DFT results

PBE+rVV10L gives omega-Ti a density of electronic states g(E) within roughly 0.2 eV on either side of the Fermi level of 0.978 states/eV per atom and a ΔE vs. BCC of -115.5 meV atom⁻¹.